Simulation summary

We ran PET-OMat-S+D3(BJ) (machine-learned potential) on MgCd4Se5 (space group Cm) and found that its ΔE_f is -0.68 eV atom⁻¹.